First-principles data

Crystal, Space group, System, Theory, Valence band maximum below the vacuum level [eV]
FeSeS, Pmn2_1, "(001) slab, top layer Se, then Fe, from the bulk band edges", r²SCAN, 5.68